Computed values

| Formula | Symmetry | Case | Functional | Remark | Result |
|---|---|---|---|---|---|
| Al1 N4 Sc3 | Pm | - | PBE | - | mean bond length between the Sc site and its 4 nearest neighbours 2.140 Å |
| Sr3Ni2O5 | Immm | +2.4% biaxial strain in the (100) plane, other dimensions held | PBE+U | - | near-Fermi-level density of states (DOS, window half-width ≈ 0.2 eV) 0.213 states/eV per atom; spin polarization near EF -26.03 %; maximum local spin moment 0.883 μB |
| Co1 Te1 | P6_3/mmc | +0.75% equibiaxial strain in (0001) | r2SCAN+SOC | - | volume per atom 17.4 A^3/atom |
| Ga2S2Te | I4/mmm | - | LAK | doubtful: it includes the strain energy of another functional's geometry | E_f 0.07 eV atom⁻¹ |
| In5P3As2 | I-4m2 | - | PBE | - | B0 54 GPa |
| Ge1 Se1 Sn2 Te2 | P-3m1 | - | SCAN | without LO-TO splitting | highest-frequency Γ mode without LO–TO splitting 154 cm^-1 |
| Mo1 S8 Ta2 W1 | P3m1 | -0.5% equibiaxial strain in (0001) | PBE+D3(BJ) | - | relative change in the (0001) interplanar spacing 0.117 % |
| La1 N2 Sc1 | P4/mmm | - | LDA | doubtful: differences from other cells or methods may come from unequal k-meshes, smearings or other settings; without LO-TO splitting | highest-frequency Γ mode without LO–TO splitting 486 cm^-1 |